First-principles data

With strained cells' levels (r2SCAN, without spin-orbit coupling), we obtain for Bi2OSe2 in P4/nmm a CBM deformation potential E_def of 5.4 eV.